Computed values

compound; space group; method; remark; energy of formation [eV/atom]
Pb3V2O7; No. 139; PBE; doubtful: it includes the strain energy of another functional's geometry; -1.72
SiGe; No. 194; PBEsol; -; 0.28